{"compound": "rhombohedral AlGaPSb", "space_group": "R3m, #160", "method": "PET-MAD-S 1.6 (machine-learned potential)", "volume per atom [Å3/atom]": 25}
{"compound": "monoclinic GaInSSe", "space_group": "Cm, #8", "system": "freestanding sheet, 1 layer", "method": "PBE+D3(BJ)", "cleaving energy [J m⁻²]": 0.3}
{"compound": "antimony selenide (Sb2Se3)", "system": "freestanding sheet", "method": "PW91", "valence band maximum below the vacuum level [eV]": 5.3}
{"compound": "orthorhombic ordered Ga0.5Al0.5N(010) surface", "space_group": "Pmc2_1, #26", "system": "11.0 Å film", "method": "r²SCAN", "valence band maximum below the vacuum level [eV]": 6.0}